Simulation summary

compound; symmetry; system; functional; surface energy [J/m²]
WSi; P213; (110) surface; r2SCAN; 2.34